AgTi2(PO4)3 (silver titanium phosphate) (R-3c) by r2SCAN meta-GGA => direction-averaged coefficient of linear thermal expansion (CLTE) at 300 K 0.2 ppm/°C, mean coefficient of linear thermal expansion from 300 to 1000 K 1.4 ppm/°C, direction-averaged linear thermal expansivity at 300 K from a full quasi-harmonic calculation 0.0 ppm/°C, thermodynamic Gruneisen parameter (300 K) 0.03, thermal pressure coefficient at 300 K 0.07 MPa/K, zero-point volume expansion 0.57 % of volume
AlB2-type ZrB2 (P6/mmm) by r2SCAN meta-GGA => direction-averaged coefficient of linear thermal expansion (CLTE) at 300 K 5.0 ppm/°C, mean coefficient of linear thermal expansion from 300 to 1000 K 6.7 ppm/°C, direction-averaged linear thermal expansivity at 300 K from a full quasi-harmonic calculation 5.1 ppm/°C, thermodynamic Gruneisen parameter (300 K) 1.37, thermal pressure coefficient at 300 K 3.6 MPa/K, zero-point volume expansion 0.78 % of volume [measured: linear thermal expansion coefficient 6 10⁻⁶/K (hexagonal)]
CaAl2O(BO3)2 (R-3c) by r2SCAN meta-GGA => direction-averaged coefficient of linear thermal expansion (CLTE) at 300 K 0.0 ppm/°C, mean coefficient of linear thermal expansion from 300 to 1000 K 1.4 ppm/°C, direction-averaged linear thermal expansivity at 300 K from a full quasi-harmonic calculation -0.1 ppm/°C, thermodynamic Gruneisen parameter (300 K) -0.01, thermal pressure coefficient at 300 K -0.01 MPa/K, zero-point volume expansion 0.70 % of volume
ordered Cd0.25Zn0.75Se (P-43m) by r2SCAN meta-GGA => direction-averaged coefficient of linear thermal expansion (CLTE) at 300 K 7.5 ppm/°C, mean coefficient of linear thermal expansion from 300 to 1000 K 8.0 ppm/°C, direction-averaged linear thermal expansivity at 300 K from a full quasi-harmonic calculation 7.8 ppm/°C, thermodynamic Gruneisen parameter (300 K) 0.84, thermal pressure coefficient at 300 K 1.4 MPa/K, zero-point volume expansion 0.38 % of volume